First-principles data

Compound & System & Theory & Remark & Ground-state Si partial charge from intrinsic atomic orbitals [e] \\
\hline
SiO2 on Si(001) under 1.5% biaxial tension & Si atom (bonded to 3 O at 1.62 to 1.64 Å and 1 Si at 2.42 Å; 1.2 Å from the defect's centre; 3.2 Å into the amorphous SiO2 from the interface) at an O vacancy (charge 0; 2.6 Å into the amorphous SiO2 from the interface) in a stack & HSE06 & one small model of the interface & 1.40 \\
Al-doped HfO2/SiO2 on Si(001) & Si atom (bonded to 3 Si at 2.32 to 2.38 Å; 0.0 Å from the defect's centre; 0.7 Å into the Si from the Si/SiO2 interface at the channel's upper face) at a Si dangling bond (backed by three Si) (charge 0; spin moment 1 μB; 0.7 Å into the Si from the Si/SiO2 interface at the channel's upper face) in a stack & HSE06 & one small model of the interface & -0.04 \\
SiO$_{2}$ on the (0001) and (000-1) surfaces of 4H-SiC & Si atom (bonded to 4 C at 1.70 to 1.90 Å; bonded to the added C; 4.0 Å into the 4H-SiC from the interface at the C face (000-1) of 4H-SiC) at interstitial C (charge -2; 5.9 Å into the 4H-SiC from the interface at the C face (000-1) of 4H-SiC) in a stack & HSE06 & one small model of the interface; includes a wider rearrangement of the stack; atoms move off their sites & 1.03 \\
SiO$_{2}$/Si$_{0.75}$Ge$_{0.25}$(110) system with the in-plane lattice parameter fixed to that of Si & Si atom (bonded to 2 Si at 2.35 to 2.38 Å and 1 Ge at 2.39 Å; 2.1 Å from the defect's centre; 4.8 Å into the Si0.75Ge0.25 from the interface) at a Si vacancy (charge -2; 4.5 Å into the Si0.75Ge0.25 from the interface) in a stack & HSE06 & one small model of the interface & -0.09 \\